Computed values

Crystal  Space group  Theory  Result
L21 Pd2ZrIn  -  PBE+D3  formation energy -0.7 eV per atom
tetragonal sodium borohydride  P42/nmc  optB88-vdW  calculated direct band gap 6.46 eV